Simulation summary

PBEsol predicts that (Nb, N) co-substituted perovskite SrTiO$_3$ (1 Nb on Ti sites and 1 N on O sites per 8 formula units) (minimum-energy configuration among those sampled, fully optimized, P1 symmetry, a ≤ b ≤ c in pseudocubic notation) (remark: the same calculation in PBEsol on the r2SCAN+rVV10 structure missed its lab check) has a clamped-ion permittivity ε$_∞$,a of 6.18, an optical dielectric constant along the b axis of 6.11 and an ε^∞_cc of 6.30.